formula	space group	system	functional	result
MnCo5Pt4	Cmcm	-	r²SCAN	mass per unit volume 14.27 g/cm3; energy relative to competing phases 79 meV per atom; cohesive energy per atom 5.15 eV per atom; density of states at the Fermi level 0.58 per eV per atom
BaLaSiN₃	Cmce, no. 64	-	r2SCAN+rVV10	mass per unit volume 6.10 g/cm3; energy relative to competing phases -32 meV per atom; cohesive energy per atom 5.79 eV per atom
Sr2BeMnO5	Imma	-	r²SCAN	mass per unit volume 5.19 g/cm3; energy relative to competing phases 100 meV per atom; cohesive energy per atom 5.48 eV per atom
TiSi₅O₁₂	P2, no. 3	-	r²SCAN	mass per unit volume 2.60 g/cm3; energy relative to competing phases 29 meV per atom; cohesive energy per atom 6.49 eV per atom
Tl₂CeO₃	C2/m, no. 12	-	r²SCAN	mass per unit volume 8.85 g/cm3; energy relative to competing phases 144 meV per atom; cohesive energy per atom 4.82 eV per atom
VNi2Be	P4/mmm	-	r²SCAN	mass per unit volume 7.28 g/cm3; energy relative to competing phases 1 meV per atom; cohesive energy per atom 4.76 eV per atom; density of states at the Fermi level 0.57 per eV per atom
MnBe2P2	P-3m1	-	r²SCAN	mass per unit volume 3.21 g/cm3; energy relative to competing phases 4 meV per atom; cohesive energy per atom 3.92 eV per atom
Sc₃Zn₃N	Fd3̄m, no. 227	-	r²SCAN	mass per unit volume 5.31 g/cm3; energy relative to competing phases -3 meV per atom; cohesive energy per atom 3.96 eV per atom; density of states at the Fermi level 0.41 per eV per atom
CsMoReO₇	Cmc2₁, no. 36	-	r2SCAN+U+rVV10	mass per unit volume 5.62 g/cm3; energy relative to competing phases 28 meV per atom
Al₂PBr₃	I4̄2d, no. 122	-	r²SCAN	mass per unit volume 3.22 g/cm3; energy relative to competing phases 33 meV per atom; cohesive energy per atom 3.48 eV per atom
Co₃MnNbTe₄	Cm, no. 8	-	r²SCAN	mass per unit volume 7.02 g/cm3; cohesive energy per atom 3.87 eV per atom
Cu2HgO4	I41/a	-	r2SCAN+U+rVV10	mass per unit volume 8.50 g/cm3
CsRb(SH)(SeH)	Pm, no. 6	-	r2SCAN+rVV10	mass per unit volume 3.13 g/cm3; energy relative to competing phases 41 meV per atom; cohesive energy per atom 2.88 eV per atom
CuCo₇As₁₆O₄₈	C2/m, no. 12	-	r2SCAN+U	mass per unit volume 5.68 g/cm3; energy relative to competing phases 1 meV per atom
AgNiVO4	Pnma	-	r2SCAN+rVV10	mass per unit volume 5.85 g/cm3; energy relative to competing phases 28 meV per atom; cohesive energy per atom 5.19 eV per atom
LiHf3N4	R-3m	-	r²SCAN	mass per unit volume 10.76 g/cm3; energy relative to competing phases 80 meV per atom; cohesive energy per atom 6.72 eV per atom; density of states at the Fermi level 0.14 per eV per atom
Ti4GeC3	R-3m	-	r²SCAN	mass per unit volume 5.28 g/cm3; energy relative to competing phases 31 meV per atom; cohesive energy per atom 6.61 eV per atom; density of states at the Fermi level 0.26 per eV per atom
In2Ga3AlAs6	Pmn21	-	r2SCAN+rVV10	mass per unit volume 5.22 g/cm3; energy relative to competing phases 23 meV per atom; cohesive energy per atom 3.46 eV per atom
Ta₄Bi₂P₃	P6₃/mmc, no. 194	-	r2SCAN+D4	mass per unit volume 11.63 g/cm3; energy relative to competing phases 151 meV per atom; density of states at the Fermi level 0.40 per eV per atom
KNa₁₁BiNb₃O₁₆	P1, no. 1	-	r²SCAN	mass per unit volume 4.22 g/cm3; energy relative to competing phases 23 meV per atom; cohesive energy per atom 4.67 eV per atom
Ag₂Nb₃S₆	Cmc2₁, no. 36	-	r²SCAN	mass per unit volume 5.31 g/cm3; energy relative to competing phases 1 meV per atom; cohesive energy per atom 4.91 eV per atom; density of states at the Fermi level 0.32 per eV per atom
Mg₁₂Be₁₂Al₃Si₂₂P₄₇	P1, no. 1	no spin	LAK	mass per unit volume 2.31 g/cm3
Cs₁₂Ag₆BiTa₅Te₂₄	F222, no. 22	-	r2SCAN+rVV10	mass per unit volume 5.52 g/cm3; cohesive energy per atom 3.51 eV per atom
La₂Ir	P4₂/mnm, no. 136	-	r²SCAN	mass per unit volume 7.70 g/cm3; energy relative to competing phases 6 meV per atom; cohesive energy per atom 5.67 eV per atom; density of states at the Fermi level 0.76 per eV per atom